We ran r2SCAN+rVV10 on the band of the bend of SiH bonded to three Si (2 modes per cell) at the reacting site before the step BH3(g) + H* → BH2* + H2(g) (at a surface Ge atom next to Si) on Si(001)-2x1 with a chemisorbed H layer (computational cell 2.4 nm² in area) and found that its intensity-weighted centroid of the harmonic frequencies is 619 1/cm and its harmonic wavenumber ν̃ of the deuterated analogue (D instead of H) is 459 1/cm.

When the band of the O-H stretch of OH bonded to Si (2 modes per cell) on dehydrated amorphous SiO2 with strained, exposed Si and a free OH density of 1.4 nm⁻² (computational cell 1.5 nm² in area) is calculated with rev-vdW-DF2 (remark: such values missed their lab check in r2SCAN+rVV10; one small patch, and a learned potential made the glass), the intensity-weighted centroid of the harmonic frequencies is 3716 1/cm.